Calculated properties

formula  space group  case  theory  remark  result
reaction RuO(cod)* → Ru(cod)* + O* on Ru(0001)  -  cod: 1,5-cyclooctadiene  r2SCAN+rVV10//rev-vdW-DF2  this method puts whole depositions too far uphill  energy of reaction with all species adsorbed separately -0.22 eV
ligand-exchange equilibrium [GeF2(OH)3]⁻ + HF ⇌ [GeF3(OH)2]⁻ + H2O in water  -  -  ωB97M-V/SMD//B3LYP-D4 with no outer waters  not checked against measurements, and ωB97M-V/SMD's mean absolute error on binding constants is 8.1 log units  decadic logarithm of K_eq at 25 °C 5.6; standard molar Gibbs energy of reaction at 25 °C -31.9 kJ mol⁻¹
a-InGaZnO4 (cooling rate 270 K/ps)  -  In atom (bonded to 6 O at 2.10 to 2.27 Å), defect-free, quenched sample 2  LAK on r2SCAN geometries  such values missed their lab check, which had only other elements; a learned potential made the glass  indium-115 quadrupolar coupling C_Q -190 MHz
amorphous oxide with a metal composition of In:Ga:Zn = 2:1:1  -  Ga atom (bonded to 4 O; 3.07 Å from the defect) at interstitial H (charge -1; as a hydroxyl; nearest metals Ga at 2.4 Å, Zn at 2.5 Å, In at 2.6 Å, Zn at 2.7 Å and Ga at 3.1 Å)  HSE06 on r2SCAN geometries  such values missed their lab check; a learned potential made the glass; metals trap two of the electrons, and in HSE06 such forms are almost never as stable as charge +1; includes a lasting rearrangement of the glass  quadrupole interaction constant C_Q of the ⁷¹Ga nucleus 17.8 MHz
fluorite-type PtAl2  Fm-3m  r2SCAN structure  LAK + Boltzmann transport with a constant relaxation time  the same calculation in r2SCAN missed its lab check on Hall coefficients for a constant mean free path  normal Hall coefficient at 295 K (low field, negative for n-type conduction) 1.03 ×10⁻¹⁰ m³/C
β-Si3N4(0001) with NH2 and NH coverages of 6.0 and 6.0 nm⁻²  -  etch step (*N)2(*NH)SiCl + HF(g) + H2O(g) → (*N)2(*NH)SiF + HCl(g) + H2O(g) (HF replacing Cl, with H2O as the proton's relay), 1.50 nm² cell  HSE06-D3(BJ)//r2SCAN+rVV10 with a ωB97M-V cluster correction  r2SCAN+rVV10 missed its lab check on barriers  activation energy E_a with respect to the adsorbed reactant state 1.77 eV; TS energy relative to isolated reactants 0.72 eV; energy barrier for the back reaction from the adsorbed product complex 1.91 eV
B3 AlAs  -  Cu interstitial, charge +1  hybrid DFT (HSE06)  -  isotropic on-site force constant of Cu 2.7 eV/Å²
O-deficient, Be-doped monoclinic HfO2 (P21/c), 9.38% of cation sites holding Be and 4.69% of O sites empty for charge neutrality  -  stress-free, one quasi-random Hf29Be3O61 cell  r2SCAN+rVV10  -  average clamped static dielectric constant 15.8; ε_min^S (static, smallest principal value) 13.9; intermediate principal static κ at fixed strain 16.4; largest eigenvalue of the static dielectric tensor at fixed strain 17.2
SrTiO3 (perovskite, 4 f.u. cell, 1 Ba in place of Sr)  -  (001) film clamped to the lattice of LaNiO3, space group Cmm2, pseudocubic axes a ≤ b, single domain at 0 K and fixed strain  DFT (LDA)  the same calculation in r2SCAN+rVV10 missed its lab check; for one orientation of the dopants; the cell is polar, so this may be a frozen ferroelectric's response; r2SCAN+rVV10 missed a lab check of how strain shifts anatase's soft mode; omits the quantum motion that keeps real SrTiO3 non-polar  change in out-of-plane polarization from 0 to 1 MV/cm, for the softer sign of the field 3.34 μC cm⁻²; out-of-plane energy storage density at 1 MV/cm (softer polarity) 1.69 J/cm³
4H-SiC  -  B–F complex (B_Si–F_i), 4H polytype, charge 0, on the Si site with 4 C at 1.89 to 1.90 Å  DFT (r2SCAN)  such values missed their lab check  C 1s binding energy shift relative to defect-free bulk in the initial-state approximation (single atom 1.8 Å from the defect centre) -0.31 eV; C 1s binding energy shift relative to defect-free bulk in the initial-state approximation (single atom 1.9 Å from the defect centre) -0.17 eV; C 1s binding energy shift relative to defect-free bulk in the initial-state approximation (single atom 2.0 Å from the defect centre) -0.04 eV; C 1s binding energy shift relative to defect-free bulk in the initial-state approximation (single atom 2.2 Å from the defect centre) 1.86 eV; Si 2p binding energy shift relative to defect-free bulk in the initial-state approximation (single atom 2.8 Å from the defect centre) 0.01 eV; Si 2p binding energy shift relative to defect-free bulk in the initial-state approximation (single atom 2.9 Å from the defect centre) 0.00 eV
interstitial hydrogen in amorphous indium gallium zinc oxide (In:Ga:Zn = 1:4:1)  -  charge -1, as a hydroxyl whose O is bonded to Ga at 2.08 Å, Ga at 2.12 Å, In at 2.28 Å, with the next O 2.6 Å from H  DFT (r2SCAN)  a learned potential made the glass; this method's wavenumbers just missed their lab check  calculated harmonic O-H stretch frequency 3628 1/cm; d(O–H) 0.974 angstrom; QTAIM charge of H 0.58 e
clean (110) surface of tungsten  -  reaction Hf(NMe2)4 → C8H23HfN4* + H* (by C-H scission; Hf(NMe2)4 = tetrakis(dimethylamido)hafnium) at a full inhibitor layer of hexanethiol (bound by HexSH → C6H13S* + ½ H2; 6.1 per nm²), 1.48 nm² cell, gas at 10 Pa  transition-state theory on optB88-vdW//r2SCAN+rVV10  not checked against measurements; from a constrained structure, not a true saddle; the final products' energy is unknown; the inhibitors move aside, over an unknown barrier; with estimated vibrations  log10 of the net rate per site in s⁻¹ at 150 °C, ignoring competing reactions -132.6; log10 of the net rate per site in s⁻¹ at 250 °C, ignoring competing reactions -108.5; log10 of the net rate per site in s⁻¹ at 350 °C, ignoring competing reactions -92.2
Ag at the Cu(111)/Ta2N(0001) coincidence interface (trigonal Ta2N, Ta-terminated)  -  one solute atom per 0.72 nm², matched at 13:9 surface cells, rotated by 13.9°, Ta2N strained by -1.2% and -1.2%  DFT-PBEsol  the same calculation in r2SCAN missed its lab check; an idealized interface, with no sites tried inside the Ta2N; the conductor would break within itself first  Rice-Wang change in work of separation per solute atom, solute on the Ta2N fracture surface (negative if embrittling) -0.53 eV
the reaction Rh(Me-amd)(CO)2(g) + NH3(g) → Rh(s) + 3 HCN(g) + 2 CO(g) + 5/2 H2(g) + CH4(g)  -  Me-amd: N,N'-dimethylacetamidinate  rev-vdW-DF2  this method missed its lab check, putting depositions too far uphill  reaction energy from total electronic energies 5.98 eV; free energy change of the reaction at 200 °C, 1 bar of each gas 0.80 eV; free energy change of the reaction at 300 °C, 1 bar of each gas -0.09 eV; free energy change of the reaction at 400 °C, 1 bar of each gas -0.99 eV
surface-fluorinated monoclinic HfO2(-111) (F areal density 18.3 nm⁻²)  -  one impact of a neutral 15 eV Ar atom, incident along the normal, aimed at a point 0.1 Å from the highest Hf atom, on a line that passes 0.54 Å from F 1.8 Å above the top and 0.10 Å from Hf at the top, slab at 0 K, at the moment of the greatest force on the projectile  r2SCAN molecular dynamics  one trajectory, not a mean  F_projectile 17.7 eV/Å; nearest-neighbour projectile–F separation d_NN 1.71 angstrom; signed depth of the projectile from the uppermost host atom (positive downward) -3.17 angstrom
amorphous SiO2 with 4.1 OH/nm²  -  trimethylindium adsorbed on a full inhibitor layer of (dimethylamino)trimethylsilane (bound by SiMe3(NMe2) + H* → SiC3H9* + C2H7N; 2.8 per nm²), 1.45 nm² cell  r2SCAN+rVV10  not checked against measurements; one patch of a glass that a learned potential made; the slab has a lower form  adsorption energy of the intact molecule, negative when bound -0.61 eV
periclase (MgO)  -  Cu interstitial, charge +1, no free-carrier scattering, 1e20 defects/cm³  HSE06 (partly with r2SCAN force constants) + T-matrix and Boltzmann transport  the same calculation in r2SCAN missed its lab check on dopants that give free carriers; the defect's scattering is probably a little low; may not be converged in the phonon mesh; rough, as an atom is too loosely held to be harmonic  lattice thermal conductivity κ_L at 200 K 44.7 W m⁻¹ K⁻¹; lattice thermal conductivity κ_L at 400 K 27.0 W m⁻¹ K⁻¹; lattice thermal conductivity κ_L at 600 K 18.7 W m⁻¹ K⁻¹
cleavage of chlorine from surface-bound Ta(CH3)3Cl2, with Ta(CH3)3Cl and Cl both staying adsorbed, on Al3Ta(110) terminated by aluminum  -  -  harmonic transition-state theory on optB88-vdW//rev-vdW-DF2  the same calculation in rev-vdW-DF2 missed its lab check on barriers; an adsorbed state has a lower form, perhaps behind a barrier  base-10 logarithm of the forward reaction rate constant in s⁻¹ at 200 °C 9.5; base-10 logarithm of the forward reaction rate constant in s⁻¹ at 300 °C 9.9; base-10 logarithm of the forward reaction rate constant in s⁻¹ at 400 °C 10.2
otherwise H-capped (2×2) GaN(0001) bearing adatoms of nitrogen  -  reaction Cl* + H* → HCl(g) (recombinative desorption) at an adatom and the nearest rest atom (N-H and Ga-Cl), 1.05 nm² cell  RPBE//r2SCAN+rVV10  not checked against measurements  energy change of reaction, final state = separated products 3.74 eV
the gas-phase reaction AlH2(iPr) → AlH2 + iPr  -  -  ωB97M-V//PBE0-D3(BJ) in PySCF  not checked against measurements  ΔH_diss(298 K) of the bond 305.2 kJ mol⁻¹
wurtzite-type GaN with beryllium substituted on 16.7% and titanium on 16.7% of the cation sites  -  stress-free, one quasi-random Ga32Be8Ti8N48 cell, single domain  r2SCAN+rVV10  this method missed its lab check  piezoelectric coefficient d33 5.2 pm/V; piezoelectric coefficient d31 -1.9 pm/V; piezoelectric coefficient d15 -1.5 pm/V; piezoelectric strain coefficient d33,f of a laterally clamped film, along c 3.81 pm/V
bixbyite In2O3  Ia-3  F on O's site next to Si on In's site, charge +2, on the In site with 6 O at 2.13 to 2.23 Å  DFT (r2SCAN)  -  Bader charge on a single O atom at 3.2 Å from the defect centre -1.27 e; Bader charge on a single O atom at 3.3 Å from the defect centre -1.26 e; Bader charge on a single O atom at 3.4 Å from the defect centre -1.27 e; Bader charge on a single O atom at 3.5 Å from the defect centre -1.27 e; Bader charge on a single O atom at 3.8 Å from the defect centre -1.27 e; Bader charge on a single In atom at 3.9 Å from the defect centre 1.92 e
ordered In0.75Al0.25As  P-43m  F atom occupying an As lattice site, an ordered alloy  G0W0 from r2SCAN + r2SCAN+rVV10 relaxation energies  spin-orbit coupling matters here, and is left out; not converged with the cell's size; not checked against measurements  (2+/0) level relative to the valence band maximum 0.44 eV
single-atom H adsorbate on free-standing puckered GeSe monolayer  -  -  hybrid DFT (HSE06)  such sites, shapes and spins missed their lab check  μ_spin, net, at charge +1 0.0 μB; nearest-neighbor H–Ge distance in charge state +1 1.52 angstrom; H height above the top atomic layer in charge state +1 0.84 angstrom; H Bader charge, charge state +1 -0.26 e; μ_spin, net, at charge 0 1 μB; nearest-neighbor H–Ge distance in charge state 0 1.55 angstrom